Calculated properties

Formula & Space group & measured & Functional & Remark & Result \\
\hline
Sn3N4 & I-43d & Sn3N4 (γ, spinel, Fd-3m): shear modulus = 64 GPa (nanoindentation) & PET-OMAD-S (machine-learned potential) & - & Voigt–Reuss–Hill shear modulus 42.07 GPa; modulus of elasticity (Hill average) 110.2 GPa; C11 119.0 GPa; C12 85.18 GPa; C44 76.11 GPa \\
SnGeSiTe6 & Cc & - & SevenNet-0 (machine-learned potential) & doubtful: it relaxed to a cell whose proportions differ from the given one's by over 8% & Voigt–Reuss–Hill shear modulus 4.40 GPa; modulus of elasticity (Hill average) 11.04 GPa; Hill-averaged Poisson ratio 0.255; longitudinal sound speed in the polycrystalline material 1.658 km s⁻¹; transverse wave speed cT in a polycrystalline solid 0.951 km s⁻¹; Debye characteristic temperature from elastic data 94.07 K \\
rock-salt InN & Fm-3m & - & PBEsol & - & Voigt–Reuss–Hill shear modulus 104.8 GPa; modulus of elasticity (Hill average) 263.1 GPa; C11 287.8 GPa; C12 124.9 GPa; C44 124.1 GPa; Hill-averaged Poisson ratio 0.255 \\
Ba2ZrSnO6 & P4/mmm & - & rigid-ion Morse (force field) & - & Voigt–Reuss–Hill shear modulus 97.82 GPa; modulus of elasticity (Hill average) 245.3 GPa; C11 293.0 GPa; C12 112.7 GPa; C13 89.95 GPa; C33 324.4 GPa \\